First-principles data

According to PBE, B3 AlAs has a compression modulus of 67 GPa. Experiment gives AlAs (F-43m) a bulk modulus of 77.9 GPa (zincblende).